erbium copper silicide (ErCuSi) (P63/mmc) was studied in r2SCAN, where its interband contribution to ε2 at 3 eV equals 7.2 and its interband contribution to ε2 at 5 eV equals 11.